ordered CsHgBrI$_{0.5}$Cl$_{1.5}$ [#6] was studied in r²SCAN, where its mean nearest-neighbor distance d$_{NN}$(I) equals 2.754 angstrom and its mean nearest-neighbor distance d$_{NN}$(Cl) equals 2.483 angstrom.
Cs4Pb2Cl4I3Br [Amm2] was studied in HSE, where its mean nearest-neighbor distance d$_{NN}$(I) equals 3.232 angstrom.
Within r2SCAN+rVV10, Mo2O2I7Cl [P1] is found to have a mean nearest-neighbor distance d$_{NN}$(I) of 2.710 angstrom.
Within r²SCAN, Cs$_2$CuMnI$_5$Cl [#42] is found to have a mean nearest-neighbor distance d$_{NN}$(I) of 2.628 angstrom.